Simulation summary

Q: What does PBEsol ΔSCF on r2SCAN+rVV10 geometries give for a Cl atom (in AlCl2; bonded to Al, and to Al of the surface) of the adsorbed product of the step AlCl3 → AlCl2* + Cl* on clean Al(111) (adsorbed at an areal density of 0.91/nm²) (remark: its lab check passed, but had no case like this; the product may have lower forms)?
A: The core-level Cl 2p3/2 binding energy (from the Fermi level, calibrated to one measured line) is 199.16 eV.

Task: estimate the r2SCAN ΔSCF on r2SCAN+rVV10 geometries result for a Cl atom (in Cl4Ta; bonded to Ta; Cl-Ta 2.33 Å; one of 2 alike) of reacted TaCl5 (split into Cl4Ta (on O and Zn) and Cl (on Zn)) on hydroxylated wurtzite ZnO(0001), with 5.6 bridging OH per nm² (coverage 0.92 per nm²) (remark: its lab check passed, but had no case like this; the slab has an unscreened polarization field; the slab's own field lowers the top's lines by roughly 0.2 eV against the substrate's; other products may be lower).
Answer: core-level Cl 2p3/2 binding energy (from the vacuum level of the adsorbate-free surface, calibrated to one measured line) 201.89 eV

Task: estimate the HSE06 ΔSCF on r2SCAN+rVV10 geometries result for a Cl atom (bonded to Ti; one of 2 alike) of intact adsorbed TiCl4 on AlN(0001) with 3/4 ML of F (1 ML = one per top-layer Al atom) (adsorbed at an areal density of 1.00/nm²) (remark: its lab check passed, but had no case like this; the slab has an unscreened polarization field; the slab's own field lowers the top's lines by roughly 0.55 eV against the substrate's; a bond of the surface opens).
Answer: core-level Cl 2p3/2 binding energy (from the vacuum level of the adsorbate-free surface, calibrated to one measured line) 205.12 eV

Task: estimate the r2SCAN ΔSCF on r2SCAN+rVV10 geometries result for a Cl atom (in Cl2P; bonded to P; one of 2 alike) of reacted PCl3 (split into Cl2P (on Si) and Cl (on Si)) on Si(100)-(2×1) with every dimer capped by one OH and one H, the OH groups aligned on one side of the row (adsorbed at an areal density of 0.85/nm²) (remark: its lab check passed, but had no case like this; the surface is metastable, as it has a lower form; other products may be lower).
Answer: core-level Cl 2p3/2 binding energy (from the vacuum level of the adsorbate-free surface, calibrated to one measured line) 204.08 eV

Q: What does PBEsol ΔSCF on r2SCAN+rVV10 geometries give for a surface Cl atom (bonded to Hf of the adsorbate; level with the adsorbate-free surface's top heavy atom) beside reacted Hf(NMe2)4 (turned into C8H24ClHfN4 (with Cl from the slab, on Si)) on (2×1)-reconstructed Si0.5Ge0.5(100) with each dimer atom capped by a single Cl (adsorbed at an areal density of 0.82/nm²) (remark: its lab check passed, but had no case like this; one random arrangement of the alloy; other products may be lower)?
A: The core-level Cl 2p3/2 binding energy (from the vacuum level of the adsorbate-free surface, calibrated to one measured line) is 203.47 eV.

Task: estimate the PBEsol ΔSCF on r2SCAN+rVV10 geometries result for a Cl atom (bonded to Si; one of 3 alike) of intact adsorbed Si2Cl6 on OH-terminated m-ZrO2(-111) (4.5 bridging OH nm⁻²) (adsorbed at an areal density of 0.75/nm²) (remark: its lab check passed, but had no case like this; partly dissociated, with a bond stretched by over 18%; a bond of the surface opens).
Answer: core-level Cl 2p3/2 binding energy (from the vacuum level of the adsorbate-free surface, calibrated to one measured line) 204.08 eV

Task: estimate the r2SCAN ΔSCF on r2SCAN+rVV10 geometries result for a Cl atom (bonded to Zr; one of 4 alike) of intact adsorbed ZrCl4 on low quartz SiO2(10-10) with 7.6 vicinal hydroxyls per nm² (adsorbed at an areal density of 0.76/nm²) (remark: its lab check passed, but had no case like this).
Answer: core-level Cl 2p3/2 binding energy (from the vacuum level of the adsorbate-free surface, calibrated to one measured line) 204.76 eV

Task: estimate the r2SCAN ΔSCF on r2SCAN+rVV10 geometries result for a Cl atom (in ClH2Si; bonded to Si) of reacted SiH2Cl2 (split into ClH2Si (on N) and Cl (on Si)) on bare (10-10) β-Si3N4 (adsorbed at an areal density of 0.76/nm²) (remark: its lab check passed, but had no case like this; other products may be lower).
Answer: core-level Cl 2p3/2 binding energy (from the vacuum level of the adsorbate-free surface, calibrated to one measured line) 205.43 eV

Q: What does PBEsol ΔSCF on r2SCAN+rVV10 geometries give for a Cl atom (bonded to Ta of the surface) of reacted InCl3 (split into Cl2In (on Ta) and Cl (on Ta)) on uncovered, distorted (100) face of TaN in its cubic phase (adsorbed at an areal density of 0.65/nm²) (remark: its lab check passed, but had no case like this; the thin slab distorts; the surface is metastable, as it has a lower form; the slab is probably too thin, so it may be 0.4 eV off; other products may be lower)?
A: The core-level Cl 2p3/2 binding energy (from the Fermi level, calibrated to one measured line) is 198.39 eV.